- Sr2RhPt3Si4 (space group P-4m2, No. 115), neutral Rh_i, 30-atom supercell, elemental reference states: BEEF-vdW (remark: doubtful: it includes the strain energy of another functional's geometry) formation energy 2.24 eV
- LuBiO4(010) surface (space group C2/c, No. 15), 16.4 Å slab: r2SCAN meta-GGA surface energy 1.44 J/m2
- Mn5Si3-type Zr5Si3 (space group P63/mcm), Pd substituting for Zr (8-fold site), 1 in 20: r2SCAN meta-GGA lattice constant a 7.966 Å, lattice constant c 5.550 Å, mean distance from the doped site to its 8 nearest neighbours 2.799 Å, change in volume per atom -1.145 %
- La2Pd6B (space group P-3m1, No. 164): r2SCAN meta-GGA volume 17.7 Å³/atom
- Ca2MgCu3Sn4 (space group C222, No. 21), Li_Cu (8-fold site), 1/9 substitution: r2SCAN meta-GGA density of states within about 0.4 eV of the Fermi level 0.358 states/eV per atom
- Mg2Cd3STe4 (space group R3m), (11-20) surface, 8.9 Å film: DFT-LDA ionization energy 5.70 eV
- Rb4K2AsP (space group C2/m, No. 12): HSE06 hybrid DFT energy of mixing from Rb2KAs and Rb2KP in the P63/mmc structure 0.752 meV/atom
- Y2Sc2CSb2 (space group I4/mmm), (100) surface, 11.1 Å film: HSE06 hybrid DFT work function 3.24 eV
- Fe4Pd4Ni(001) surface (space group I4/mmm, No. 139), 7.2 Å slab: DFT (PBEsol) net magnetic moment 1.55 μB/atom
- KYbS2, (11-20)-oriented film, around 8 angstroms thick, outermost potassium swapped out for cesium: HSE06 hybrid DFT (remark: 4f levels left out) computed smallest direct gap 3.340 eV
- Co4Fe4Pd3PtNi4 (space group C2/m, No. 12): BEEF-vdW net magnetic moment 1.38 μB/atom
- LaPt4Zn6 (space group P-6m2), neutral Zn vacancy (12-fold site), 33-atom cell: HSE06 hybrid DFT density of states within about 0.4 eV of the Fermi level 0.311 states/eV per atom